First-principles data

| compound | space group | functional | remark | theoretical VBM–CBM gap [eV] |
|---|---|---|---|---|
| CrRuO4 | Cmmm | HSE06 | doubtful | 0.0 |